Computed values

[ωB97M(2)//PBE0-D3(BJ)] gas-phase reaction InCl2(NEtMe) → InCl2 + NEtMe (remark: not checked against measurements): bond dissociation enthalpy at 298 K = 242.4 kJ/mol
[ωB97M-V/SMD//B3LYP-D4] Si nitride Si-N bond cleavage by HF + H3O⁺ (SiF3-N(SiH3)2 cluster, water as solvent), explicit solvation by 3 extra waters, 1 molar etchant in preassociated form, associative channel (remark: this method missed its lab check): electronic energy of the product complex relative to the separated reactants = -108.1 kJ/mol
[RPBE//rev-vdW-DF2] reaction H2* → 2 H* on Ru(0001) precovered with 1.3 dmpd per nm², 1.59 nm² cell, dmpd: 2,4-dimethylpentadienyl (remark: the clean surface's cell may differ in width): energy of the transition state less that on the clean surface, both relative to the gas = 0.09 eV
[harmonic transition-state theory on RPBE//rev-vdW-DF2] HCOOH* + Cl* -> HCOO* + HCl* on Ir (111) (remark: a lower minimum than the products' lies just after the saddle): log10 of the backward rate constant in s⁻¹ (300 °C, per site at unit coverages) = 12.5
[r2SCAN] amorphous In-Ga-Zn oxide (In:Ga:Zn = 1:3:6), O atom (bonded to 1 In, 1 Ga and 1 Zn; to 1 In and 2 Zn without the defect; 2.78 Å from the defect) at an O vacancy holding one H (charge +1; as H on metal; the missing O was bonded to 1 In, 2 Ga and 1 Zn; nearest metals Ga at 1.8 Å, Zn at 1.9 Å, In at 2.6 Å, Ga at 2.9 Å and Ga at 3.3 Å) (remark: not checked against measurements; a learned potential made the glass; includes a lasting rearrangement of the glass; without the cell's charged background, about 0.2 eV higher per unit of positive charge; with the core hole its sign may differ): initial-state O 1s binding-energy shift (relative to its element's mean in the defect-free film) = -0.12 eV, initial-state O 1s binding-energy shift (relative to the same atom without the defect) = 0.49 eV
[LAK on r2SCAN geometries] amorphous Ga-Zn oxide (Ga:Zn = 1:5), interstitial H (charge 0; as H on metal; nearest metals Zn at 1.8 Å, Zn at 1.8 Å, Zn at 2.6 Å, Zn at 2.7 Å and Zn at 3.1 Å) (remark: not checked against measurements; a learned potential made the glass; the structure isn't a minimum in HSE06; this form is never the stable one in HSE06): standard deviation of the whole ESR pattern from In, Ga and H hyperfine splittings = 10.8 mT, standard deviation of the whole ESR pattern from In, Ga and H hyperfine splittings (without the nucleus that adds most) = 0.8 mT, participation ratio of the spin (as a share of a cell of about 150 atoms) = 0.074
[RPBE//rev-vdW-DF2] SiH3OH on Mo(110) (remark: the same calculation in rev-vdW-DF2 missed its lab check on binding energies; some starts fell apart, so it may be short-lived): harmonic free energy of adsorption at 10 Pa (200 °C) = -0.69 eV, harmonic free energy of adsorption at 10 Pa (300 °C) = -0.43 eV, harmonic free energy of adsorption at 10 Pa (400 °C) = -0.17 eV
[optB88-vdW//r2SCAN+rVV10] amorphous Ta2O5 with 4.7 OH per nm², HfCl4 adsorbed on a full inhibitor layer of butanethiol (bound by BuSH + OH* → C4H9S* + H2O; 3.1 per nm²), less one molecule per cell,, 1.27 nm² cell (remark: not checked against measurements; includes a rearrangement of the surface; one patch of a glass that a learned potential made; the slab has a lower form): molecular adsorption energy (negative if bound) = -1.83 eV
[HSE06] an O vacancy with added 2 H near the interface of amorphous Al2O3 on amorphous InGaZnO4, 0.4 Å into the amorphous Al2O3 from interface 2 (remark: one site in one model; this method missed its lab check): isotropic In-115 hyperfine coupling of the atom with the most spin (charge state +1) = 8078.0 MHz
[PBE0-D3(BJ)//ωB97X-D3(BJ)] gas-phase dissociation W(tBu)F5 → W(tBu)F4 + F (remark: not checked against measurements): bond dissociation energy at 0 K = 4.16 eV
[PBEsol on HSE06 geometries] c-Si, defect pair of a vacancy and a H interstitial defect (V_Si–H_i), charge -1, spin 1, about C3v symmetry, nucleus: Si with 4 Si at 2.36 to 2.37 Å, 3.98 Å from the atom with the most spin, mean of 6 alike (remark: the ground state is unsure; the isotropic part lacks core polarization): isotropic ²⁹Si hyperfine coupling a = -10.1 MHz, axial ²⁹Si hyperfine coupling b (A∥ = a + 2b) = -1.80 MHz
[B2GP-PLYP-D3(BJ)//ωB97X-D3(BJ)] the gas-phase dissociative ionization e⁻ + CF3OCF3 → CF3O⁺ (much stretched) + CF3 + 2 e⁻, parent molecule: bis(trifluoromethyl) ether (remark: this method's mean absolute error is over its lab check's limit; DFT may falsely share the charge between the ion's pieces): thermochemical threshold energy at 0 K = 17.18 eV